[PBEsol] NiPtTe2 [No. 160], -0.8% equibiaxial strain in (0001): length of lattice vector a = 3.838 angstrom, c = 19.38 angstrom, ρ = 10.26 g/cc, average nearest-neighbor distance ⟨dNN⟩ = 2.521 angstrom, shortest center-to-vertex distance in the Pt coordination polyhedron = 2.570 angstrom, longest Pt–X distance (X = first-shell neighbor) = 2.595 angstrom
[PBE] Cu2SiO4 [I41/amd], +1.6% biaxial strain in the (001) plane: length of lattice vector a = 5.478 angstrom, c = 10.55 angstrom, ρ = 4.599 g/cc, average nearest-neighbor distance ⟨dNN⟩ = 1.748 angstrom, shortest center-to-vertex distance in the O coordination polyhedron = 1.662 angstrom, longest O–X distance (X = first-shell neighbor) = 1.662 angstrom